DFT results

Formula, Symmetry, Theory, Remark, Computed band gap [eV]
tetragonal CaRuO4, "I41/a, No. 88", DFT-HSE06, not the ground state, 1.73